DFT results

| compound | theory | result |
|---|---|---|
| Fm-3m NaI(110) on Cm B4C(010) | r2SCAN+rVV10 | closest atomic contact across the interface 2.24 Å; interface dipole potential step ΔV -0.561 eV |
| Au(100) (Fm-3m)/ScAlCO(10-11) (R-3m) junction | r2SCAN+rVV10 | closest atomic contact across the interface 2.14 Å; interface dipole potential step ΔV 2.16 eV |
| Ir2Si(010) (Pnma)/Si(110) (Fd-3m) junction | r2SCAN+rVV10 | closest atomic contact across the interface 2.32 Å; interface dipole potential step ΔV 0.444 eV |
| P63/mmc Co(10-10) on Fm-3m SrO(100) | r2SCAN+rVV10 | closest atomic contact across the interface 1.89 Å; interface dipole potential step ΔV 2.71 eV |
| P6/mmm TaB2(10-12) on F-43m BP(110) | r2SCAN+rVV10 | closest atomic contact across the interface 1.88 Å; interface dipole potential step ΔV -1.15 eV |
| Ru(10-11) (P63/mmc)/TlCl(110) (Pm-3m) junction | r2SCAN+rVV10 | closest atomic contact across the interface 2.41 Å; interface dipole potential step ΔV 0.740 eV |
| LaGa2(10-12) (P6/mmm)/C(111) (Fd-3m) junction, coincidence cell 3 | r2SCAN+rVV10 | closest atomic contact across the interface 2.04 Å |
| Ti2O(0001) (P-3m1)/MoTe2(0001) (P63/mmc) junction | r2SCAN+rVV10 | closest atomic contact across the interface 2.77 Å; interface dipole potential step ΔV 0.0896 eV |
| TiN(100) (Fm-3m)/Cs2O(0001) (R-3m) junction | r2SCAN+rVV10 | closest atomic contact across the interface 3.46 Å; interface dipole potential step ΔV 1.17 eV |
| BeSe(110) (F-43m)/CaPtO3(001) (Cmcm) junction, coincidence cell 2 | r2SCAN+rVV10 | closest atomic contact across the interface 1.46 Å |
| ZrB2(0001) (P6/mmm)/Li3Sb(111) (Fm-3m) junction, coincidence cell 3 | r2SCAN+rVV10 | closest atomic contact across the interface 2.24 Å; interface dipole potential step ΔV 3.25 eV |
| Cmce Ga(111) on R-3m NaScO2(10-14) | r2SCAN+rVV10 | closest atomic contact across the interface 1.99 Å; interface dipole potential step ΔV 2.27 eV |
| Mo3B2(110) (P4/mbm)/MgO2H2(0001) (P-3m1) junction | r2SCAN+rVV10 | closest atomic contact across the interface 2.20 Å; interface dipole potential step ΔV 3.52 eV |
| Al(111) (Fm-3m)/La2O2S(0001) (P-3m1) junction, coincidence cell 4 | r2SCAN+rVV10 | closest atomic contact across the interface 1.86 Å; interface dipole potential step ΔV 1.80 eV |
| Hf5Si3(0001) (P63/mcm)/AlN(10-10) (P63mc) junction, coincidence cell 2 | r2SCAN+rVV10 | closest atomic contact across the interface 2.02 Å; interface dipole potential step ΔV -0.180 eV |
| Fd-3m MgAl2O4(111) on Pnnm FeP2(001), fit 2 | r2SCAN+rVV10 | closest atomic contact across the interface 1.76 Å; interface dipole potential step ΔV -4.14 eV |
| NbP(101) (I41md)/CaSe(100) (Fm-3m) junction, coincidence cell 2 | r2SCAN+rVV10 | closest atomic contact across the interface 2.87 Å; interface dipole potential step ΔV 1.33 eV |
| TiAl3(112) (I4/mmm)/ZnS(110) (F-43m) junction | r2SCAN+rVV10 | closest atomic contact across the interface 2.42 Å; interface dipole potential step ΔV -0.303 eV |
| R-3m HgIn(01-12) on Fd-3m Si(111), fit 2 | r2SCAN+rVV10 | closest atomic contact across the interface 2.55 Å |
| Fe(100) (Im-3m)/SrSnO3(010) (Pnma) junction | r2SCAN+rVV10 | closest atomic contact across the interface 1.96 Å; interface dipole potential step ΔV 0.0784 eV |
| Co(10-11) (P63/mmc)/MgF2(100) (P42/mnm) junction | r2SCAN+rVV10 | closest atomic contact across the interface 2.07 Å; interface dipole potential step ΔV -0.289 eV |
| YGe3(001) (Cmcm)/BAs(111)A (F-43m) junction, coincidence cell 2 | r2SCAN+rVV10 | closest atomic contact across the interface 2.12 Å; interface dipole potential step ΔV -1.13 eV |
| P6/mmm AlB2(10-12) on Pm-3m BaSnO3(100) | r2SCAN+rVV10 | closest atomic contact across the interface 1.80 Å; interface dipole potential step ΔV 0.841 eV |
| NiSi2(110) (Fm-3m)/NaCl(100) (Fm-3m) junction | r2SCAN+rVV10 | closest atomic contact across the interface 2.86 Å; interface dipole potential step ΔV 0.448 eV |
| CaO(100) (Fm-3m)/SiO2(001) (I-42d) junction | r2SCAN+rVV10 | closest atomic contact across the interface 1.71 Å |
| Si3Ge(112) (P-4m2) [diamond structure (110)]/BiAlO3(11-20) (R3c) junction | r2SCAN+rVV10 | closest atomic contact across the interface 1.67 Å |
| PrMg(100) (Pm-3m)/SrO(100) (Fm-3m) junction | r2SCAN+rVV10 | closest atomic contact across the interface 2.06 Å; interface dipole potential step ΔV 2.60 eV |
| Zr(0001) (P63/mmc)/ZnS(110) (F-43m) junction | r2SCAN+rVV10 | closest atomic contact across the interface 2.47 Å; interface dipole potential step ΔV 0.139 eV |
| Pt(110) (Fm-3m)/Si3Ge(112) (P-4m2) [diamond structure (110)] junction | r2SCAN+rVV10 | closest atomic contact across the interface 2.29 Å; interface dipole potential step ΔV 0.467 eV |
| Ta2AlC(0001) (P63/mmc)/Tb2O2Te(102) (I4/mmm) junction | r2SCAN+rVV10 | closest atomic contact across the interface 2.13 Å; interface dipole potential step ΔV 2.44 eV |
| Pd(111) (Fm-3m)/In4Sn3O12(001) (P-1) junction | r2SCAN+rVV10 | closest atomic contact across the interface 2.05 Å; interface dipole potential step ΔV -0.303 eV |
| KYS2(10-11) (R-3m)/C(100) (Fd-3m) junction | r2SCAN+rVV10 | closest atomic contact across the interface 1.71 Å |